Computed values

formula; space group; system; method; remark; result
BiSbTe3; P2/m, #10; calcium substitutional on antimony (CaSb), ordered phase of the alloy; r²SCAN+rVV10 with HSE06 band edges; this method missed its lab check; "highest stable charge 0.00 e; lowest stable charge -1 e"
amorphous phase of In-Ga-Zn-O with 1:4:1 cation stoichiometry; -; "O atom (bonded to 1 In, 2 Ga and 1 Zn; 2.44 Å from the defect) at an O vacancy holding one H (charge -1; as H on metal; the missing O was bonded to 1 In, 2 Ga and 1 Zn; nearest metals Ga at 1.7 Å, Zn at 2.1 Å, In at 2.3 Å, Ga at 2.6 Å and Ga at 3.4 Å)"; r2SCAN; "not checked against measurements; a learned potential made the glass; metals trap two of the electrons, and in HSE06 such forms are almost never as stable as charge +1; includes a lasting rearrangement of the glass; without the cell's charged background, about 0.2 eV higher per unit of positive charge; with the core hole its sign may differ"; "initial-state O 1s binding-energy shift (relative to its element's mean in the defect-free film) 0.63 eV; initial-state O 1s binding-energy shift (relative to the same atom without the defect) 0.16 eV"
V_Ga near the interface of Al2SiO5 with the (0001) face of GaN; -; 4.1 Å into GaN from interface 2, N-polarity (000-1) face of GaN touching Al2SiO5, 4 bonds to N; TASK; "one site in one model; the defect moves or rebonds away from this site; includes a wider rearrangement of the stack; not converged with the cell's size; an unsure charge correction; the same calculation in HSE06 missed its lab check"; transition level above valence band of GaN (+4/+3) 0.17 eV
the reaction SiIN(CH3)2* → N(CH3)2* + SiI* on Si/Ti-terminated C54-TiSi2(131) (axes a < b < c); -; -; r²SCAN+rVV10//rev-vdW-DF2; "not checked against measurements; a bond is so stretched that an adsorbate may be little more than its pieces"; reaction energy (each species adsorbed separately) 0.35 eV
amorphous phase of In-Ga-Zn-O with 3:1:1 cation stoichiometry; -; "O atom (bonded to 2 In and 1 Zn; 3.60 Å from the defect) at an O vacancy holding one H (charge -1; as H on metal; the missing O was bonded to 2 In, 1 Ga and 1 Zn; nearest metals Zn at 2.0 Å, Ga at 2.1 Å, In at 2.3 Å, In at 2.5 Å and In at 3.2 Å)"; LAK on r²SCAN geometries; "such values missed their lab check; a learned potential made the glass; it may ionize in a larger cell; metals trap two of the electrons, and in HSE06 such forms are almost never as stable as charge +1; the sign means little, as η is near 1"; quadrupole coupling C_Q of ¹⁷O -2.14 MHz
amorphous Ga-Zn oxide (Ga:Zn = 5:1); -; Ga atom (bonded to 5 O at 1.81 to 2.11 Å), defect-free, quenched sample 8; HSE06 on r²SCAN geometries; "such values missed their lab check; a learned potential made the glass"; quadrupole coupling C_Q of ⁷¹Ga -21.1 MHz
SiCl4* → SiCl3* + Cl* step on Si-terminated t-MoSi2(112) at a N(CH3)2 precoverage of 4.0 nm⁻²; -; 1.24 nm² surface supercell; harmonic transition-state theory on optB88-vdW//rev-vdW-DF2; "the same calculation in rev-vdW-DF2 missed its lab check on clean surfaces' barriers; the barrier may be too low, as DFT didn't follow the whole path; may be too fast, as any rise to the separated fragments isn't counted"; "log10 of the forward rate constant in s⁻¹ (200 °C) 4.6; log10 of the forward rate constant in s⁻¹ (300 °C) 6.1; log10 of the forward rate constant in s⁻¹ (400 °C) 7.2; log10 of the reaction probability per collision from the gas (300 °C, if the layer doesn't block it) -5.4"
freestanding ZrO2 membrane with (101) faces and 6 cation layers, derived from the tetragonal P42/nmc polymorph; -; indexed on a 3.6 × 3.6 × 5.2 Å cell, 1×2 cell, bare, 2 Al for Zr and 1 O vacancy per 91 Å² cell, dopants in the middle layers; r²SCAN+rVV10; not checked against measurements; "mean change on doping in the bond vectors of cation layer 1 (counted from the surface, mean of both faces) 0.14 Å; mean change on doping in the bond vectors of cation layer 2 (counted from the surface, mean of both faces) 0.17 Å; mean change on doping in the bond vectors of cation layer 3 (counted from the surface, mean of both faces) 0.24 Å"
amorphous Ga-Zn oxide (Ga:Zn = 2:1); -; "O vacancy holding one H (charge 0; as H on metal; the missing O was bonded to 2 Ga and 1 Zn; nearest metals Ga at 1.8 Å, Ga at 1.8 Å, Zn at 2.2 Å, Ga at 3.0 Å and Zn at 3.1 Å)"; r2SCAN; "not checked against measurements; a learned potential made the glass; this form is never the stable one in HSE06"; "standard deviation of the whole ESR pattern from In, Ga and H hyperfine splittings 162.3 mT; standard deviation of the whole ESR pattern from In, Ga and H hyperfine splittings (without the nucleus that adds most) 3.2 mT; participation ratio of the spin (as a share of a cell of about 170 atoms) 0.021"
C; Fd-3m; Zr on C's site, charge -1, spin 1/2, about D2d symmetry, nucleus: C with 4 C at 1.49 to 1.57 Å, 2.58 Å from the atom with the most spin, mean of 4 alike; HSE06; -; "isotropic ¹³C hyperfine coupling a -2.22 MHz; axial ¹³C hyperfine coupling b (A∥ = a + 2b) 0.61 MHz; net spin on the atom (in its Voronoi cell) 0.008 electrons"
beta-Ga2O3; C2/m; vacancy of Ga next to interstitial H, on the Ga site with 4 O neighbours at a mean 1.84 Å, net spin 1 μB at charge +1 and 2 μB at charge 0, in a metastable form at charge +1; HSE06 + one-dimensional multiphonon theory; "may be a broken-symmetry spin state; one charge is never the lowest (negative U); the spin is unsure; the carrier's state changes on the way, so the curve is extrapolated; from an extrapolated curve; other routes probably dominate; such values missed their lab check badly, and real capture can be far faster"; "direct multiphonon capture cross-section at 300 K (electron capture at charge +1) 8.9e-24 cm²; direct multiphonon capture cross-section at 450 K (electron capture at charge +1) 1.6e-22 cm²; direct multiphonon capture coefficient at 300 K (electron capture at charge +1) 2e-16 cm³/s; activation energy of the capture cross-section near 300 K (electron capture at charge +1) 0.15 eV"
α-PdCl2(110); -; reaction Pd(acac)2* → Pd vacancy + Pd(acac)2(g) at a top Pd atom (originally bonded to 4 Cl), 1.55 nm² cell; rev-vdW-DF2//r²SCAN+rVV10; "not checked against measurements; a state may be metastable"; desorption energy of the etch product 2.05 eV
amorphous phase of In-Ga-Zn-O with 10:1:1 cation stoichiometry; -; "O atom (bonded to 3 In and 1 Zn; 3.51 Å from the defect) at an O vacancy with one H 3.1 Å away (charge -1; as H on metal; the missing O was bonded to 4 In; the metals nearest to the vacant site are In at 1.7 Å, In at 1.9 Å, In at 2.2 Å, In at 3.1 Å and In at 3.7 Å)"; r2SCAN; "not checked against measurements; a learned potential made the glass; it may ionize in a larger cell; metals trap two of the electrons, and in HSE06 such forms are almost never as stable as charge +1; without the cell's charged background, about 0.2 eV higher per unit of positive charge; with the core hole its sign may differ"; "initial-state O 1s binding-energy shift (relative to its element's mean in the defect-free film) 0.26 eV; initial-state O 1s binding-energy shift (relative to the same atom without the defect) 0.09 eV"
clean Mo(110); -; "band of the rock of CH3 bonded to Mo and Si (mixed with the rock of CH3 bonded to Si; the highest in wavenumber of 3 such; one mode per cell) at the reacting site after the step SiHMe3 → SiMe3* + H*, 1.1 nm² supercell"; rev-vdW-DF2; "not checked against measurements; the product may have lower forms"; infrared intensity (per cell, field normal to the surface) 29 km/mol
Si(100)-(2×1) passivated with one F per dimer atom (two per dimer); -; "etch step F(g) → F (on its neighbour Si), with none of the surface's bonds parted (the first reaction of F• near the C-Si back bond of (*Si)2(*SiF)CF; C in place of the reacting Si atom), surface unit cell of 1.18 nm²"; HSE06-D3(BJ)//r²SCAN+rVV10; "not checked against measurements; a structure isn't fully relaxed; its electronic state is in doubt"; reaction energy (from the separated reactants to the product) -3.19 eV
AlN; -; defect pair of a hafnium substitutional on aluminum and a lithium substitutional on aluminum (HfAl–LiAl), charge 0, spin 1/2, about C1 symmetry, nucleus: Al with 4 N at 1.87 to 1.91 Å, 1.91 Å from the atom with the most spin; HSE06; the isotropic part lacks core polarization; "isotropic ²⁷Al hyperfine coupling a -24.2 MHz; axial ²⁷Al hyperfine coupling b (A∥ = a + 2b) 1.33 MHz"
a-In-Ga-O (cation ratio In:Ga = 1:1); -; mean spectrum of 64 random O atoms, defect-free, 1 eV broadening, energy axis calibrated against the measured ZnO peak; LAK with a full core hole on r²SCAN geometries; "such values missed their lab check; a learned potential made the glass"; "onset of the O K-edge absorption (where the cross-section reaches 0.25 Mb) 531.95 eV; centroid of the O K-edge absorption (over 528 to 548 eV) 538.52 eV; peak energy of the O K-edge absorption (1st of 2 peaks) 534.3 eV; peak energy of the O K-edge absorption (2nd of 2 peaks) 538.0 eV"
oxygen vacancy near the a-La2O3/a-SiO2 interface; -; distance to interface 2 = 5.8 Å, in a-SiO2, Si coordination number 2; r2SCAN; "one site in one model; shallow levels aren't counted; includes a wider rearrangement of the stack"; "stable charge with the Fermi level at the VBM of amorphous La2O3 2 e; stable charge with the Fermi level at the CBM of amorphous La2O3 0.00 e"
reaction Al(CH3)2Cl* → Al(CH3)2* + Cl* on Al/Sc-terminated Al3Sc(111) precovered with 2.5 (MeCp) per nm²; -; 2.03 nm² surface supercell; r²SCAN+rVV10//rev-vdW-DF2; "the same calculation in rev-vdW-DF2 missed its lab check on clean surfaces' barriers; the surface itself rearranges; the layer rearranges into a higher form than its reference, and a lower one may exist; may include a further rebuilding of the surface"; "activation barrier from the adsorbed reactant 0.31 eV; energy of the transition state relative to the gas-phase reactant -0.73 eV"
Cu2O (bulk); Pn-3m; etch reaction 1/2 Cu2O(s) + HCl(g) + NH3(g) → CuCl(NH3)(g) + 0.5 H2O(g); r²SCAN+rVV10; -; overall reaction energy per atom removed -0.14 eV
the transition state of the gas-phase ligand exchange Ni(Me-amd)2 + AlH3 → NiH(Me-amd) + AlH2(Me-amd); -; "triplet path, step 2 of 2; Me-amd: N,N'-dimethylacetamidinate"; ωB97X-D3(BJ); -; net spin population on the first reactant's atoms 1.82
N_O point defect close to the interface of amorphous Al2O3 on amorphous InGaZn4O7; -; 1.0 Å deep in the a-InGaZn4O7 layer measured from interface 1, bonded to 1 Al, 2 Ga and 1 Zn; HSE06; "one site in one model; a metastable level; this method missed its lab check"; "transition level above valence band of amorphous InGaZn4O7 (0/-1) 1.25 eV; transition level below conduction band of amorphous InGaZn4O7 (0/-1) 1.22 eV; transition level above valence band of amorphous Al2O3 (0/-1) 1.08 eV; transition level below conduction band of amorphous Al2O3 (0/-1) 4.36 eV"
VN; P-6m2, #187; vacancy-mediated gallium diffusion, occupying the N lattice site, associated with a missing N atom; RPBE on r²SCAN geometries; "not checked against measurements; a structure wasn't relaxed in its final electronic state; an upper bound; activation energies built on it missed their lab check"; "migration barrier (within the (001) plane) 3.05 eV; upper bound on the migration barrier (in all three dimensions) 3.99 eV; top of the highest hop in which the guest moves (above the lowest guest-vacancy pair) 1.05 eV"
monoclinic HfO2; -; defect pair of a carbon substitutional on oxygen and a lanthanum substitutional on hafnium (CO–LaHf), charge 0, spin 1/2, on the O site with 4 Hf at a mean 2.20 Å, about C1 symmetry, nucleus: O with 3 Hf at 2.02 to 2.14 Å, 4.49 Å from the atom with the most spin; HSE06; -; "principal ¹⁷O hyperfine value (smallest in size) -9.11 MHz; principal ¹⁷O hyperfine value (middle in size) -9.17 MHz; principal ¹⁷O hyperfine value (largest in size) -16.6 MHz; core-polarization part of the isotropic ¹⁷O hyperfine coupling 1.91 MHz"